Computed values

reaction Ru(acac)2(CO)2(g) + 8 O2(g) → Ru(s) + 10 CO2(g) + 2 CO(g) + 7 H2(g), acac: acetylacetonate; CCSD(T) with measured sublimation enthalpies; reaction enthalpy at 298 K: -31.90 eV
reaction Rh(CH2CHCHCH2)Cp(g) + 1/4 CH3OH(g) → Rh(s) + CpH(g) + CH2CHCHCH2(g) + 1/4 CO(g); ωB97M(2) with measured sublimation enthalpies (remark: the same calculation in ωB97M-V missed its lab check); reaction enthalpy at 298 K: 0.50 eV
reaction Mo(PhMe)2(g) + 10 CH3OH(g) → Mo(s) + 10 CO(g) + 14 CH4(g); CCSD(T) with measured sublimation enthalpies; reaction enthalpy at 298 K: -4.17 eV
reaction Ir(EtCp)(CO)2(g) + 1/2 O3(g) → Ir(s) + cyclo[C(CHCH3)CHCHCHCH](g) + 2 CO(g) + 1/2 O2(g) + 1/2 H2O(g); CCSD(T) with measured sublimation enthalpies; reaction enthalpy at 298 K: 0.08 eV
reaction Pt(CH3)2(CO)2(g) + 1/2 Si2H6(g) → PtSi(s) + 2 CO(g) + 3/2 H2(g) + 2 CH3(g); ωB97M(2) with measured sublimation enthalpies and rev-vdW-DF2's formation energy of the solid (remark: the same calculation in ωB97M-V missed its lab check); reaction enthalpy at 298 K: 1.76 eV